Calculated properties

PBE+D3(BJ) predicts that tetragonal gold iodide AuI (P4_2/ncm) has a directional harmonic mean hole mass ⟨1/m_h*⟩⁻¹ of 0.492 m_e.

PW91 predicts that orthorhombic potassium copper niobium selenide KCu2NbSe4 (Ama2) (-2.4% biaxial strain parallel to (001)) (remark: doubtful) has a directional harmonic mean hole mass ⟨1/m_h*⟩⁻¹ of 0.997 m_e.

DFT-PBEsol gives monoclinic PdSeO4 (C2/c) (applied [100]–[010] shear of +2.4%) a directional harmonic mean hole mass ⟨1/m_h*⟩⁻¹ of 2.420 m_e, an E_strained − E_unstrained of 0.605 meV per atom and a shear stress component of 0.482 GPa.

DFT-PBEsol gives orthorhombic mercury zinc telluride HgZn3Te4 (Amm2) (uniaxial [010] strain of -1%) a directional harmonic mean hole mass ⟨1/m_h*⟩⁻¹ of 0.108 m_e, an E_strained − E_unstrained of 0.577 meV per atom and a σ (uniaxial, tension positive) of -0.584 GPa.

DFT (LDA) gives tetragonal indium aluminum antimonide InAlSb2 (P-4m2) (applied [001]–[110] shear of +1.5%) a directional harmonic mean hole mass ⟨1/m_h*⟩⁻¹ of 0.094 m_e, an E_strained − E_unstrained of 0.722 meV per atom and a shear stress component of 0.495 GPa.

optB88-vdW gives rhombohedral lithium tin tungsten oxide Li2SnWO6 (R3) a directional harmonic mean hole mass ⟨1/m_h*⟩⁻¹ of 2.931 m_e.

DFT-PBEsol gives orthorhombic tridymite (SiO2) (C222_1) (+2% biaxial strain parallel to (001)) (remark: doubtful) a directional harmonic mean hole mass ⟨1/m_h*⟩⁻¹ of 2.671 m_e.

GLLB-SC gives tetragonal molybdenum tungsten oxide MoWO6 (P4mm) (+2.4% biaxial strain parallel to (110)) (remark: doubtful: the cells may differ in a second way, such as a distortion that only some of them made, so their differences needn't come from the stated change) a directional harmonic mean hole mass ⟨1/m_h*⟩⁻¹ of 3.098 m_e.

LDA (VWN) gives HfPtS4 (P2/m) (+0.8% biaxial strain in the (001) plane) a directional harmonic mean hole mass ⟨1/m_h*⟩⁻¹ of 0.559 m_e.

DFT-PBE gives CuHgSBr (Pmma) (+3% biaxial strain in the (100) plane) (remark: doubtful) a directional harmonic mean hole mass ⟨1/m_h*⟩⁻¹ of 2.142 m_e.

DFT-PBEsol gives cubic magnesium zinc gallium oxide MgZnGa4O8 (F-43m) (remark: doubtful) a directional harmonic mean hole mass ⟨1/m_h*⟩⁻¹ of 2.121 m_e.

DFT-PBE gives tetragonal lanthanum zinc tin oxide La2ZnSnO6 (P4/mmm) a directional harmonic mean hole mass ⟨1/m_h*⟩⁻¹ of 0.729 m_e.

DFT-PBEsol gives cubic MgPb2TeO6 (+1.5% biaxial strain in (001), no Poisson relaxation) (remark: doubtful) a directional harmonic mean hole mass ⟨1/m_h*⟩⁻¹ of 1.557 m_e.

PBE+D3 predicts that zinc-blende BAs has a directional harmonic mean hole mass ⟨1/m_h*⟩⁻¹ of 0.234 m_e.

DFT-PBEsol gives a sheet of Sb2S3 (+0.75% biaxial strain in its plane) a directional harmonic mean hole mass ⟨1/m_h*⟩⁻¹ of 2.122 m_e, an E_strained − E_unstrained of 0.477 meV per atom and an average in-plane stress (tensile positive) of 0.266 N/m.

non-SCC DFTB+LJ (tight binding) predicts that h-BN (+2.4% biaxial strain parallel to (0001)) (remark: doubtful) has a directional harmonic mean hole mass ⟨1/m_h*⟩⁻¹ of 1.050 m_e.

DFT-PBE gives monoclinic yttrium scandium aluminum nitride YScAl4N6 (Cm) (+1.5% biaxial strain in (001), no Poisson relaxation) a directional harmonic mean hole mass ⟨1/m_h*⟩⁻¹ of 0.476 m_e, an E_strained − E_unstrained of 6.373 meV per atom and an average in-plane stress (σ_xx + σ_yy)/2 (tensile > 0) of 6.562 GPa.

PW91 gives monoclinic magnesium zinc cadmium oxide MgZn3Cd2O6 (Cm) (-2% biaxial strain parallel to (100)) a directional harmonic mean hole mass ⟨1/m_h*⟩⁻¹ of 0.429 m_e, an E_strained − E_unstrained of 4.584 meV per atom and an average in-plane stress (σ_xx + σ_yy)/2 (tensile > 0) of -2.615 GPa.

DFT-r2SCAN predicts that monoclinic Cd6HgSeTe6 (Cm) has a directional harmonic mean hole mass ⟨1/m_h*⟩⁻¹ of 0.174 m_e.

DFT-PBE gives SrC2-II (C2/c) (uniaxial [001] strain of -1%) a directional harmonic mean hole mass ⟨1/m_h*⟩⁻¹ of 3.038 m_e, an E_strained − E_unstrained of 0.125 meV per atom and a σ (uniaxial, tension positive) of -0.170 GPa.

DFT-r2SCAN gives monoclinic SnSi2O6 (C2) (remark: doubtful) a directional harmonic mean hole mass ⟨1/m_h*⟩⁻¹ of 2.957 m_e.

DFT-PBEsol predicts that tetragonal RbBr2F (P4/mmm) has a directional harmonic mean hole mass ⟨1/m_h*⟩⁻¹ of 1.643 m_e, an elastic stiffness constant C11 of 27.28 GPa, an elastic stiffness constant C12 of 8.95 GPa, an elastic stiffness constant C13 of 6.81 GPa and an elastic stiffness constant C33 of 101.3 GPa.

DFT (LDA) gives tetragonal cesium sodium copper telluride CsNa2CuTe2 (P4mm) a directional harmonic mean hole mass ⟨1/m_h*⟩⁻¹ of 0.341 m_e.

DFT-r2SCAN predicts that CaZn3O4 (I-42m) has a directional harmonic mean hole mass ⟨1/m_h*⟩⁻¹ of 1.155 m_e.

mBJ predicts that rhombohedral magnesium zinc oxide Mg2Zn3O5 (R3m) (uniaxial [0001] strain of -2%) has a directional harmonic mean hole mass ⟨1/m_h*⟩⁻¹ of 1.393 m_e.

DFT (LDA) gives tetragonal hafnium titanium oxide HfTiO4 (P-4m2) (pressurized to 12 GPa) a directional harmonic mean hole mass ⟨1/m_h*⟩⁻¹ of 1.288 m_e.

DFT-PBEsol gives trigonal Cd2ZnS2Se (P3m1) (+2.25% biaxial strain in (0001), no Poisson relaxation) a directional harmonic mean hole mass ⟨1/m_h*⟩⁻¹ of 0.285 m_e, an E_strained − E_unstrained of 8.492 meV per atom and an average in-plane stress (σ_xx + σ_yy)/2 (tensile > 0) of 2.683 GPa.

GLLB-SC predicts that Sc3InN4 (Cmmm) (-1.2% biaxial strain in the (001) plane) has a directional harmonic mean hole mass ⟨1/m_h*⟩⁻¹ of 0.620 m_e.

DFT-PBE gives β-GaAlO3 (C2/m) (+2.4% biaxial strain parallel to (010)) a directional harmonic mean hole mass ⟨1/m_h*⟩⁻¹ of 4.870 m_e, an E_strained − E_unstrained of 13.41 meV per atom and an average in-plane stress (σ_xx + σ_yy)/2 (tensile > 0) of 8.780 GPa.

GFN1-xTB (tight binding) predicts that monoclinic Ge5Si7 (Cm) (+0.5% biaxial strain parallel to (001)) (remark: doubtful: the gap is so narrow that the bands may be inverted) has a directional harmonic mean hole mass ⟨1/m_h*⟩⁻¹ of 0.239 m_e.

rVV10 predicts that orthorhombic SnF2Br2 (Cmmm) (+2.4% biaxial strain parallel to (010)) (remark: doubtful) has a directional harmonic mean hole mass ⟨1/m_h*⟩⁻¹ of 4.606 m_e.

DFT-r2SCAN gives orthorhombic rubidium vanadium oxide RbV2O5 (Pmmn) (remark: doubtful) a directional harmonic mean hole mass ⟨1/m_h*⟩⁻¹ of 4.838 m_e.